Calculated properties

According to HSE06 on a learned potential's paths, migration of the Mg vacancy in MgFe$_{2}$PdO$_{6}$ in R3 (ion charge: 2, path: the easiest) has a migration barrier via the ion's own sites only of 3.94 eV.

At the r2SCAN on a learned potential's paths level, Al migration by the vacancy mechanism in Bi2GaAlO6 in P21/c (charge: 3, path: the easiest) shows a migration barrier via the ion's own sites only of 6.58 eV.

According to HSE06 on a learned potential's paths, migration of the Mg vacancy in MgCd$_{3}$Te$_{4}$ in P$\bar{4}$3m (ion charge: 2, path: the easiest) has a migration barrier via the ion's own sites only of 1.36 eV.

According to HSE06 on a learned potential's paths, migration of the Ag vacancy in AgCu$_{2}$PS$_{4}$ in Pmn2$_{1}$ (ion charge: 1, path: the easiest) has a migration barrier via the ion's own sites only of 1.09 eV.